Calculated properties

| Compound | Space group | System | Theory | Remark | Result |
|---|---|---|---|---|---|
| amorphous indium gallium zinc oxide with an atomic ratio of In:Ga:Zn = 1:3:6 | - | O atom (bonded to 1 In, 1 Ga and 1 Zn; to 1 In, 2 Ga and 1 Zn without the defect; 2.60 Å from the defect) at an O vacancy holding two H (charge +2; as one H on metal and a hydroxyl; the missing O was bonded to 1 Ga and 3 Zn; nearest metals Ga at 1.6 Å, Zn at 2.1 Å, Zn at 2.1 Å, Zn at 2.6 Å and In at 3.4 Å) | LAK on r2SCAN geometries | such values missed their lab check; a learned potential made the glass | NQCC C_Q for ¹⁷O 2.68 MHz |
| MoN | #62 | argon diffusing interstitially, at rest Ar takes a site of N and pushes that atom out, in the fastest direction, along [010], under 1 bar of Ar, as if the solution stayed dilute and no compound formed | r2SCAN + harmonic transition-state theory | not checked against measurements; the defect's cell may have distorted, which slightly raises its energy; the small cell strains the interstitial, raising its energy; the barrier along one axis is at rougher settings; one hop wasn't confirmed by a DFT saddle, so a barrier may be higher | log₁₀ of the permeability Φ (atoms m⁻¹ s⁻¹) at 100 °C -187.1; log₁₀ of the permeability Φ (atoms m⁻¹ s⁻¹) at 400 °C -97.3; log₁₀ of the permeability Φ (atoms m⁻¹ s⁻¹) at 800 °C -55.6 |
| SiMe3Cl adsorbed on GaN(10-10), with one F on each top Ga and one H on each top N | - | coverage 1.01 per nm², intact | ωB97M-V//r2SCAN+rVV10 | not checked against measurements; at best metastable, as a reacted form is lower in r2SCAN+rVV10 | energy of adsorption, negative when adsorption is favorable -0.73 eV |
| fluorinated (-111) surface of monoclinic ZrO2 with 18.0 F atoms per nm² | - | reaction Zr(dmae)* + F* + Hdmae(g) → Zr(dmae)2* + HF(g) (dmae = 2-dimethylaminoethoxide) at a top Zr atom (originally bonded to 6 F; already out on the surface, 6.4 Å from its lattice site), in a rebuilt form of the surface, 1.33 nm² cell | r2SCAN+rVV10 | not checked against measurements; includes a rearrangement of the surface; the surface has many rebuilt forms, and lower ones may exist; the surface is metastable, as it has a lower form | ligand-uptake reaction energy -0.83 eV |
| amorphous indium gallium zinc oxide with an atomic ratio of In:Ga:Zn = 3:1:1 | - | Ga atom (bonded to 4 O at 1.82 to 1.86 Å), defect-free, quenched sample 8 | HSE06 on r2SCAN geometries | such values missed their lab check; a learned potential made the glass | ⁷¹Ga quadrupolar coupling constant C_Q 15.4 MHz |
| hexagonal La2O3 | P-3m1 | Ni on La's site, charge -1, spin 1, about C3v symmetry | DD-PBE0 on HSE06 geometries | - | total net spin on lanthanum atoms 0.01 electrons; total net spin on nickel atoms 1.77 electrons; total net spin on oxygen atoms 0.22 electrons |
| adsorbate-free Al(111) | - | C atom (bonded to 2 H and C, and to Al of the surface; one of 2 alike) of intact adsorbed C2H4, coverage 0.91 per nm² | RPBE ΔSCF on r2SCAN+rVV10 geometries | its lab check passed, but had no case like this | EB(C 1s) (EF = 0, calibrated to one experimental line) 283.11 eV |
| gaseous Mo(NtBu)2Me | - | name: bis(tert-butylimido)(methyl)molybdenum | G0W0@ωB97X-D3(BJ)//ωB97X-D3(BJ) | not checked against measurements | binding energy of occupied level 7, counted from the highest, with levels of like energy grouped 10.1 eV; binding energy of occupied level 8, counted from the highest, with levels of like energy grouped 10.3 eV; binding energy of occupied level 9, counted from the highest, with levels of like energy grouped 11.8 eV; binding energy of occupied level 10, counted from the highest, with levels of like energy grouped 12.2 eV; binding energy of occupied level 11, counted from the highest, with levels of like energy grouped 12.4 eV; binding energy of occupied level 12, counted from the highest, with levels of like energy grouped 12.7 eV |